First-principles data

When PbFBr (Cmcm) (initial symmetry P21/m) is calculated with SOGGA11 (remark: doubtful: it includes the strain energy of another functional's geometry), the energy relative to the Cmcm phase is 0.16 meV atom⁻¹. When the Ta-Pt-Cu compound Ta3Pt4Cu (Pmmm) (in the Ta3Ru4Cu lattice) is calculated with r²SCAN, the computed energy gap is 0.00 eV.